Task: estimate the DFT (r2SCAN) result for Mn3Pd5CuPb (space group Pmm2).
Answer: enthalpy of formation -0.37 eV atom⁻¹